DFT results

* amorphous SiO₂ film surface with an areal OH density of 4.1/nm², reaction [C6H5O]* + HfCl4 → Cl* + [C6H5O]HfCl3 at a full inhibitor layer of phenol (bound by phenol + OH* → C6H5O* + H2O; 4.1 per nm²), less one molecule per cell,, lateral cell area: 1.45 nm²: optB88-vdW//r2SCAN+rVV10 (remark: not checked against measurements; one patch of a glass that a learned potential made; the slab has a lower form) ΔE, separated reactants → adsorbed products -0.28 eV, overall reaction energy, separated reactants to separated products 0.76 eV
* amorphous HfO₂ film surface with an areal OH density of 6.7/nm², reaction MoCl5 → MoCl4* + Cl* at a full inhibitor layer of acetylacetone (enol) (bound by Hacac + OH* → C5H7O2* + H2O; 3.3 per nm²), lateral cell area: 1.19 nm²: r2SCAN+rVV10 (remark: not checked against measurements; in the adsorbed product the ligand only bridges to the surface; one patch of a glass that a learned potential made) ΔE, separated reactants → adsorbed products 0.23 eV
* clean Cu(111) surface, reaction [C6H6N]* + SiH(NMe2)3 → NMe2* + [C6H6N]SiH(NMe2)2 (SiH(NMe2)3 = tris(dimethylamino)silane) at a full inhibitor layer of aniline (bound by aniline → C6H6N* + ½ H2; 5.4 per nm²), lateral cell area: 1.48 nm²: rev-vdW-DF2//r2SCAN+rVV10 (remark: not checked against measurements; a surface atom is drawn up, over an unknown barrier) ΔE, separated reactants → adsorbed products 0.91 eV, overall reaction energy, separated reactants to separated products 1.57 eV
* bare W(110), reaction CoCp2 → C10H9Co* + H* (by C-H scission; CoCp2 = bis(cyclopentadienyl)cobalt), 1.13 nm² cell: RPBE//r2SCAN+rVV10 (remark: not checked against measurements) ΔE, separated reactants → adsorbed products -2.23 eV
* clean Ru(0001) surface, reaction Ru(tmm)(CO)3 → C7H5O3Ru* + H* (by C-H scission; Ru(tmm)(CO)3 = tricarbonyl(trimethylenemethane)ruthenium) at a full inhibitor layer of (tert-butyl)(dimethylamino)dimethylsilane (bound by SiMe2(tBu)(NMe2) → SiC8H20N* + ½ H2; 1.9 per nm²), lateral cell area: 1.57 nm²: rev-vdW-DF2//r2SCAN+rVV10 (remark: not checked against measurements; the inhibitors move aside, over an unknown barrier) ΔE, separated reactants → adsorbed products 0.17 eV
* clean Co(0001) surface, reaction [C5H14NSi]* + CoCp(CO)2 → C5H5* + [C5H14NSi]Co(CO)2* (CoCp(CO)2 = dicarbonyl(cyclopentadienyl)cobalt) at a full inhibitor layer of (dimethylamino)trimethylsilane (bound by SiMe3(NMe2) → SiC5H14N* + ½ H2; 2.0 per nm²), less one molecule per cell,, lateral cell area: 1.47 nm²: rev-vdW-DF2//r2SCAN+rVV10 (remark: not checked against measurements) ΔE, separated reactants → adsorbed products -2.15 eV
* TiN(111), with a full layer of O in the places of the next N, and H on one O in three, carrying the product of O-H* + RuCpEt(CO)2 → O-RuEt(CO)2* + CpH, reaction RuEt(CO)2* + H2 → RuH(CO)2* + C2H6, 0.93 nm² cell: RPBE//r2SCAN+rVV10 (remark: not checked against measurements; the precursor's own reaction is doubtful) ΔE, separated reactants → adsorbed products 0.96 eV, overall reaction energy, separated reactants to separated products 0.42 eV, desorption energy E_des of the gas-phase product -0.54 eV
* hydroxylated monoclinic ZrO2(-111), with 4.5 bridging OH per nm², reaction O-H* + MoO2(acac)2 → O-MoO(OH)(acac)2* (MoO2(acac)2 = bis(acetylacetonato)dioxomolybdenum), 1.33 nm² cell: HSE06-D3(BJ)//r2SCAN+rVV10 (remark: not checked against measurements; other bonds change too) ΔE, separated reactants → adsorbed products, annealed surface -2.15 eV
* Si(100)-2×1 fully covered by H–Si–Si–OH dimers with the same orientation along the row, reaction Si-H* + RuCp2 → Si-Ru(C5H5)* + CpH (with further changes of bonds; RuCp2 = bis(cyclopentadienyl)ruthenium), lateral cell area: 1.18 nm²: HSE06-D3(BJ)//r2SCAN+rVV10 (remark: not checked against measurements; the gaseous product is hardly bound there) ΔE, separated reactants → adsorbed products 1.40 eV
* amorphous WO₃ with an OH density of 4.1 nm⁻², as a model of native W oxide, reaction [C2H5O]* + MoCl5 → Cl* + [C2H5O]MoCl4 at a full inhibitor layer of ethanol (bound by EtOH + OH* → C2H5O* + H2O; 3.4 per nm²), lateral cell area: 1.46 nm²: optB88-vdW//r2SCAN+rVV10 (remark: not checked against measurements; one patch of a glass that a learned potential made) overall reaction energy, separated reactants to separated products 0.14 eV